Computed values

LAK on r²SCAN geometries gives an O atom (bonded to 2 Ga; to 1 In and 2 Ga without the defect; 2.03 Å from the defect) at an O vacancy (charge +2; the missing O was bonded to 1 In and 2 Ga; nearest metals Ga at 2.1 Å, Ga at 2.3 Å, In at 2.4 Å, Ga at 3.1 Å and Ga at 3.2 Å) in amorphous In-Ga oxide (In:Ga = 1:5) (remark: such values missed their lab check; a learned potential made the glass; includes a lasting rearrangement of the glass) a ¹⁷O C_Q of 3.76 MHz.